Computed values

r2SCAN+U and HSE06 run on La2AlVO6 (space group P21/c) finished: highest polar longitudinal frequency = 740 cm-1
r2SCAN and r2SCAN+rVV10 run on Sr2MgSbAs (space group Cmc21) finished: highest polar longitudinal frequency = 280 cm-1
r2SCAN and r2SCAN+rVV10 run on rhombohedral scandium triformate (space group R-3c, rhombohedral) finished: highest polar longitudinal frequency = 3062 cm-1
r2SCAN+U and HSE06 run on orthorhombic dysprosium ferrite (space group Pnma, orthorhombic) finished: highest polar longitudinal frequency = 666 cm-1
r²SCAN run on monoclinic Ti2ZnSrO6 (space group C2/c, monoclinic) finished: highest polar longitudinal frequency = 889 cm-1
PBEsol+U run on trigonal PtCaGeO6 (space group P-31c, trigonal) finished: highest polar longitudinal frequency = 638 cm-1
r²SCAN run on LaY7O12 (space group I212121) finished: highest polar longitudinal frequency = 612 cm-1
r²SCAN run on AgCuAl2O4 (space group P-6m2) finished: highest polar longitudinal frequency = 855 cm-1